Simulation summary

gas-phase reaction SbH2(vinyl) → SbH + C2H4 by transition-state theory on ωB97M-V//PBE0-D3(BJ) (remark: not checked against measurements; the products need a change of spin) => log10(k∞/s⁻¹) at 200 °C -3.6, log10(k∞/s⁻¹) at 300 °C -0.6, log10(k∞/s⁻¹) at 400 °C 1.4
gas-phase reaction Pb(OEt)2 → Pb(OH)(OEt) + C2H4 by transition-state theory on PBE0-D3(BJ) (remark: not checked against measurements) => log10(k∞/s⁻¹) at 200 °C -13.5, log10(k∞/s⁻¹) at 300 °C -8.8, log10(k∞/s⁻¹) at 400 °C -5.4
gas-phase reaction AlH3(NEtMe2) → AlH(NEtMe2) + H2 by transition-state theory on ωB97M(2)//PBE0-D3(BJ) (remark: not checked against measurements) => log10(k∞/s⁻¹) at 200 °C -18.0, log10(k∞/s⁻¹) at 300 °C -12.5, log10(k∞/s⁻¹) at 400 °C -8.7
gas-phase reaction As(iPr)3 → AsH(iPr)2 + propene by transition-state theory on PBE0-D3(BJ) (remark: not checked against measurements) => log10(k∞/s⁻¹) at 200 °C -14.2, log10(k∞/s⁻¹) at 300 °C -9.3, log10(k∞/s⁻¹) at 400 °C -5.8
the gas-phase reaction PH2(NEt2) → PH3 + EtN=CHMe by transition-state theory on PBE0-D3(BJ) (remark: not checked against measurements) => log10(k∞/s⁻¹) at 200 °C -20.3, log10(k∞/s⁻¹) at 300 °C -14.3, log10(k∞/s⁻¹) at 400 °C -10.2
gas-phase reaction ZnCl(OMe) → ZnHCl + HCHO by transition-state theory on PBE0-D3(BJ) (remark: not checked against measurements) => log10(k∞/s⁻¹) at 200 °C -4.3, log10(k∞/s⁻¹) at 300 °C -1.2, log10(k∞/s⁻¹) at 400 °C 0.9
gas-phase reaction ZnCl(NiPr2) → ZnHCl + iPrN=CMe2 by transition-state theory on ωB97M(2)//PBE0-D3(BJ) (remark: not checked against measurements) => log10(k∞/s⁻¹) at 200 °C -6.2, log10(k∞/s⁻¹) at 300 °C -2.9, log10(k∞/s⁻¹) at 400 °C -0.5
the gas-phase reaction V(OEt)4 → VH(OEt)3 + MeCHO by transition-state theory on ωB97M(2)//PBE0-D3(BJ) (remark: not checked against measurements; the saddle lies below the separated products) => log10(k∞/s⁻¹) at 200 °C -9.0, log10(k∞/s⁻¹) at 300 °C -5.1, log10(k∞/s⁻¹) at 400 °C -2.3
gas-phase reaction GaH2(OtBu) → GaH + tBuOH by transition-state theory on ωB97M(2)//PBE0-D3(BJ) (remark: not checked against measurements) => log10(k∞/s⁻¹) at 200 °C -12.4, log10(k∞/s⁻¹) at 300 °C -7.9, log10(k∞/s⁻¹) at 400 °C -4.7
gas-phase reaction Ge(OEt)4 → Ge(OH)(OEt)3 + C2H4 by transition-state theory on CCSD(T)//PBE0-D3(BJ) (remark: not checked against measurements) => log10(k∞/s⁻¹) at 200 °C -14.8, log10(k∞/s⁻¹) at 300 °C -9.7, log10(k∞/s⁻¹) at 400 °C -6.2
gas-phase reaction ZnMe(OiPr) → ZnHMe + Me2CO by transition-state theory on PBE0-D3(BJ) (remark: not checked against measurements) => log10(k∞/s⁻¹) at 200 °C -1.7, log10(k∞/s⁻¹) at 300 °C 1.0, log10(k∞/s⁻¹) at 400 °C 2.8
gas-phase reaction In(nBu)Cl2 → InHCl2 + C4H8, C4H8: 1-butene by transition-state theory on r²SCAN-D4//PBE0-D3(BJ) (remark: not checked against measurements) => log10(k∞/s⁻¹) at 200 °C -7.1, log10(k∞/s⁻¹) at 300 °C -3.6, log10(k∞/s⁻¹) at 400 °C -1.1
the gas-phase reaction SeHF → Se + HF by transition-state theory on r²SCAN-D4//PBE0-D3(BJ) (remark: not checked against measurements; the products need a change of spin) => log10(k∞/s⁻¹) at 200 °C -7.5, log10(k∞/s⁻¹) at 300 °C -3.8, log10(k∞/s⁻¹) at 400 °C -1.3
gas-phase reaction CrO2(NMe2)2 → CrO2H(NMe2) + MeN=CH2 by transition-state theory on ωB97M-V//PBE0-D3(BJ) (remark: not checked against measurements) => log10(k∞/s⁻¹) at 200 °C -11.2, log10(k∞/s⁻¹) at 300 °C -6.9, log10(k∞/s⁻¹) at 400 °C -3.9
gas-phase reaction BH2(OEt) → BH3 + MeCHO by transition-state theory on r²SCAN-D4//PBE0-D3(BJ) (remark: not checked against measurements; the saddle lies below the separated products) => log10(k∞/s⁻¹) at 200 °C -7.8, log10(k∞/s⁻¹) at 300 °C -4.0, log10(k∞/s⁻¹) at 400 °C -1.4
gas-phase reaction Ti(NMe2)3(NiPr2) → Ti(NHiPr)(NMe2)3 + propene by transition-state theory on ωB97M(2)//PBE0-D3(BJ) (remark: not checked against measurements) => log10(k∞/s⁻¹) at 200 °C -18.5, log10(k∞/s⁻¹) at 300 °C -12.9, log10(k∞/s⁻¹) at 400 °C -9.0